Calculated properties

* CdZn4S3Se2 (R3m): MACE-MPA-0 (machine-learned potential) E_form -0.73 eV per atom